Calculated properties

[DFT-r2SCAN] gallium antimonide (F-43m), under a constant hydrostatic tension of 2 GPa, in tension along [100], other stresses relaxed, stress and strain counted from the hydrostatic state (remark: on a k-mesh that may miss the band edges): calculated E_gap (tensile strain = 27.5%) = 0.00 eV, calculated E_gap (tensile strain = 30%) = 0.00 eV, calculated E_gap (tensile strain = 32.5%) = 0.00 eV, calculated E_gap (tensile strain = 35%) = 0.00 eV
[DFT-r2SCAN] disilicon dinitride oxide (Cmc2_1), sinoite structure, axes c < b < a, in shear on (001) along [110], other stresses relaxed (remark: on a k-mesh that may miss the band edges): calculated E_g at 17.5% strain in shear = 5.16 eV, calculated E_g at 21% strain in shear = 4.96 eV, calculated E_g at 24.5% strain in shear = 4.71 eV, calculated E_g at 26.2% strain in shear = 4.55 eV, calculated E_g at 28% strain in shear = 4.36 eV, calculated E_g at 28.9% strain in shear = 4.24 eV